Crystal, Symmetry, Method, Result
Pd2ThLu2, R-3, r2SCAN, heat of formation -0.67 eV atom⁻¹
V2Rb7Cl11, C2/m, r2SCAN+rVV10, theoretical density 3.26 g/cm³; ΔE vs. competing phases 35 meV/atom; cohesive energy 3.64 eV atom⁻¹
AuRbSe, Cmcm, r2SCAN, net magnetization 0.00 μ_B/atom
Pb2BaF6, P3, PBE0, volume 16.7 A^3/atom
VFe3O6, Pna21, r2SCAN, theoretical density 4.97 g/cm³; ΔE vs. competing phases 33 meV/atom; cohesive energy 5.48 eV atom⁻¹
Mg5Po3Te2, Cmc21, r2SCAN+rVV10, volume 35.6 A^3/atom
SnLi8B, I4/mmm, PBE, theoretical density 1.78 g/cm³; cohesive energy 2.32 eV atom⁻¹; electronic DOS g(EF) 0.29 per eV per atom
Ti2Na2Sb2O, I4/mmm, r2SCAN, net magnetization 0.00 μ_B/atom
IrMgLi4O6, C2, r2SCAN, volume 8.9 A^3/atom
RhCs2Cl6, Fm-3m, r2SCAN+rVV10, volume 28.6 A^3/atom
Li2B2Se5, C2/c, r2SCAN, heat of formation -0.61 eV atom⁻¹
Ti3Ca5F16, F222, r2SCAN, theoretical density 3.56 g/cm³; ΔE vs. competing phases 32 meV/atom; cohesive energy 5.45 eV atom⁻¹